C3H5N5 in P21/c, pressure: 4 GPa | PET-OMat-S+D3(BJ) (machine-learned potential) (remark: without LO-TO splitting) | highest-frequency Γ mode without LO–TO splitting: 3117 cm-1
BP in P63/mmc, +0.75% biaxial strain parallel to (0001) | rev-vdW-DF2 | effective mass of electrons: 0.53 m0 [experiment: unstrained BP (zincblende, F-43m): electron mass 0.67 m_e (300 K)]